Calculated properties

ZnCdS₂ (space group P4̄m2)
functional: MACE-MPA-0 (machine-learned potential)
ΔE_mix vs. F4̄3m CdS and F4̄3m ZnS: 16.83 meV per atom